DFT results

formula  case  theory  remark  result
pair of neutral Ti and Bi atoms in vacuum  lowest electronic state found, classical scattering by the repulsive part of the potential, by centre-of-mass energy  scalar-relativistic CCSD(T)  not checked against measurements; a point of its curve is missing  elastic momentum-transfer cross section Q_m at 100 eV 5.10 Å²; elastic momentum-transfer cross section Q_m at 300 eV 3.11 Å²; elastic momentum-transfer cross section Q_m at 1000 eV 1.66 Å²; elastic momentum-transfer cross section Q_m at 3000 eV 0.878 Å²
pair of neutral Ne and Ba atoms in vacuum  lowest electronic state found, classical scattering by the repulsive part of the potential, by centre-of-mass energy  scalar-relativistic r2SCAN  not checked against measurements  elastic momentum-transfer cross section Q_m at 100 eV 3.58 Å²; elastic momentum-transfer cross section Q_m at 300 eV 2.13 Å²; elastic momentum-transfer cross section Q_m at 1000 eV 1.07 Å²